Simulation summary

Ti2CuSn (space group P4/mmm), neutral Sn vacancy, 32-atom cell, from the pure elements; r2SCAN+SOC; ΔE_f 3.44 eV
Al5Fe2Ti (space group I4/mmm), (1 0 0)-oriented surface, slab thickness = 3.9 Å; r²SCAN; work function Φ 4.32 eV